Calculated properties

We ran DFT (PBEsol) on CoIr<sub>3</sub>Sb<sub>4</sub>Te<sub>4</sub> (R3, No. 146) (-2.4% isotropic strain within the (0001) plane) and found that its strain energy per atom is 20.65 meV per atom and its half-trace of the in-plane stress tensor (compression negative) is -6.765 GPa.

When B<sub>3</sub>PAsSb (Cm, No. 8) (uniaxial [100] strain of +0.8%) is calculated with PET-OMAD-S (machine-learned potential), the strain energy per atom is 0.749 meV per atom and the σ<sub>uniaxial</sub> (tensile > 0) is 2.107 GPa.